Within SCAN, CuCrTe2 (R-3m) is found to have a net magnetic moment μ of 0.75 μ_B/atom.